Calculated properties

crystal & system & method & remark & stable charge across the gap of In0.5Ga0.5As [e] \\
\hline
As dangling bond (backed by one Al, one Ga and one In) with added SH near the interface of Al2O3 on As-terminated In0.5Ga0.5As(001) & 1.1 Å into the In0.5Ga0.5As from interface 1, the upper As-terminated (001) face of In0.5Ga0.5As against Al2O3 & r²SCAN & one site in one model; shallow levels aren't counted; a lower structure may be missing; the passivant doesn't stay bonded at the defect; the defect moves or rebonds away from this site & 0.00 \\